Calculated properties

BaTiO3 (space group Pm), +1% biaxial strain in the (001) plane
functional: DFT (PBEsol)
lattice parameter b: 4.008 Å
theoretical density: 5.998 g/cc
measured: unstrained BaTiO3 (P4mm): density = 6.02 g/cm³ (300 K)

C1 Ge2 N4 (space group Aea2)
functional: DFT (PBEsol)
remark: doubtful
lattice parameter b: 14.31 Å
average distance from the Ge site to its 4 nearest neighbors: 1.840 Å

Ge1 S1, sheet
functional: DFT (PBE)
remark: doubtful
lattice parameter b: 4.507 Å

Cu1 O3 Si1 (space group Pmn2_1), under 2 GPa pressure
functional: r2SCAN meta-GGA
remark: doubtful
lattice parameter b: 4.319 Å